Computed values

Crystal & Space group & Method & Remark & Density of states within about 0.2 eV of the Fermi level [states/eV per atom] & Mean Fermi velocity [10⁵ m/s] \\
\hline
Sn2CuAg & P4/mmm, #123 & HSEsol & doubtful & 0.295 & 10.48 \\